the reaction Rh(EtCp)(chd)* + O* → Rh(cyclo[C(CHCH3)CHCHCHCH])(chd)* + OH* on Rh(111) precovered with 7.6 O per nm² (1.57 nm² cell, chd: 1,3-cyclohexadiene) was studied in rev-vdW-DF2 (remark: this method missed its lab check on clean surfaces' barriers; the layer rearranges into a lower form than its reference; includes a transfer of charge that depends on the cell, and is probably overstated; the layer has a lower arrangement that the search missed; the search may have missed a lower arrangement of the layer), where its activation barrier from the separately adsorbed reactants equals 0.91 eV.
Within RPBE//rev-vdW-DF2, MoO2Cl2* + B* → MoO2Cl* + BCl* on Mo(110) (23.2 B/nm² precoverage) (1.12 nm² cell) (remark: the barrier may be far too high, as the path may not begin at the reactant's lowest pose) is found to have an activation barrier from the separately adsorbed reactants of 1.23 eV and an energy of the transition state less that on the clean surface, both relative to the gas of 1.73 eV.